Computed values

We ran r2SCAN on Y3O4Cl [Cmcm] and found that its mass-specific isochoric heat capacity at 298 K is 0.447 J/g·K.
When Sr6TeSe3S2 [C2/m] is calculated with r2SCAN+rVV10, the mass-specific isochoric heat capacity at 298 K is 0.303 J/g·K.
We ran r2SCAN on Cu2MgSiSe2S2 [Fmm2] and found that its mass-specific isochoric heat capacity at 298 K is 0.446 J/g·K.
When Zn2Sn3O8 [C2/m] is calculated with r2SCAN, the mass-specific isochoric heat capacity at 298 K is 0.401 J/g·K.
We ran r2SCAN+U on MgMnGa2O6 [R3] and found that its mass-specific isochoric heat capacity at 298 K is 0.572 J/g·K.
When HfH2S [R3m] is calculated with r2SCAN, the mass-specific isochoric heat capacity at 298 K is 0.252 J/g·K.
We ran r2SCAN+U+rVV10 on MnPdO4 [C2/m] and found that its mass-specific isochoric heat capacity at 298 K is 0.460 J/g·K.
When LaCrSbO6 [Cc] is calculated with r2SCAN+U, the mass-specific isochoric heat capacity at 298 K is 0.411 J/g·K.
When olivine-type Li2ZnI4 is calculated with r2SCAN+rVV10, the mass-specific isochoric heat capacity at 298 K is 0.287 J/g·K.
We ran r2SCAN on Sc4In2O9 [P-3c1] and found that its mass-specific isochoric heat capacity at 298 K is 0.524 J/g·K.
When trigonal Mn3B7O13F boracite is calculated with r2SCAN+U, the mass-specific isochoric heat capacity at 298 K is 0.696 J/g·K.
We ran r2SCAN on Cs3PuO4(OH)2·3H2O [C2/c] and found that its mass-specific isochoric heat capacity at 298 K is 0.409 J/g·K.
When BaAg2TiO4 [I222] is calculated with r2SCAN, the mass-specific isochoric heat capacity at 298 K is 0.362 J/g·K.
When ZrSnO3 [R-3] is calculated with r2SCAN+rVV10, the mass-specific isochoric heat capacity at 298 K is 0.389 J/g·K.
We ran r2SCAN+rVV10 on K2AuBi [Cmcm] and found that its mass-specific isochoric heat capacity at 298 K is 0.203 J/g·K.
We ran r2SCAN on BaSi7N10 [Pc] and found that its mass-specific isochoric heat capacity at 298 K is 0.533 J/g·K.
We ran r2SCAN on BeGeAsP [Cc] and found that its mass-specific isochoric heat capacity at 298 K is 0.436 J/g·K.
When CaZnPF [P4/nmm] is calculated with r2SCAN, the mass-specific isochoric heat capacity at 298 K is 0.582 J/g·K.
When Ba2LaAlTe5 [Cmc2_1] is calculated with r2SCAN+rVV10, the mass-specific isochoric heat capacity at 298 K is 0.202 J/g·K.
When ZnMn3O7 [R-3] is calculated with r2SCAN+U, the mass-specific isochoric heat capacity at 298 K is 0.560 J/g·K.
We ran r2SCAN on SrGaAlS4 [P4/nbm] and found that its mass-specific isochoric heat capacity at 298 K is 0.493 J/g·K.
When Lu2Zr2O7 [C2/m] is calculated with r2SCAN, the mass-specific isochoric heat capacity at 298 K is 0.335 J/g·K.
When PdSeO4 [C2/c] is calculated with r2SCAN, the mass-specific isochoric heat capacity at 298 K is 0.437 J/g·K.
We ran r2SCAN on LiBiPd2O4 [P4/nmm] and found that its mass-specific isochoric heat capacity at 298 K is 0.312 J/g·K.